Calculated properties

compound & symmetry & case & functional & remark & surface energy [J/m²] & measured \\
\hline
NbO & Pm-3m & (110) surface, 9.9 Å film & GGA-PBE & doubtful: it includes the strain energy of another functional's geometry & 2.4 & - \\
(0001) hcp Ni surface & - & 8.2 Å film & PET-OMat-S (machine-learned potential) & - & 2.0 & Ni (Fm-3m): mean surface energy 1.86 J/m² (in ultra high vacuum or helium) \\
(001) monoclinic TiGe2O6 surface & C2, #5 & 11.6 Å film & GGA-PBEsol & - & 0.7 & - \\
(110) CsCl-type RuTi surface & - & 6.5 Å film & r²SCAN & doubtful: it includes the strain energy of another functional's geometry & 2.8 & - \\
(11-20) rhombohedral Li4Cl3Br surface & R-3m, #166 & 3.7 Å film & GGA-PBEsol & - & 0.4 & - \\
(010) orthorhombic PdNiGe2 surface & Pmn21, #31 & 16.7 Å film & GGA-PBEsol & - & 1.7 & - \\
(11-20) rhombohedral In2GaAl2P5 surface & R3m, #160 & 8.0 Å film & r2SCAN+SOC & doubtful: it includes the strain energy of another functional's geometry & 0.8 & - \\
alpha-Ga2O3 & R-3c & (0001) surface, 9.0 Å film & PET-MAD-S 1.6 (machine-learned potential) & - & 1.2 & - \\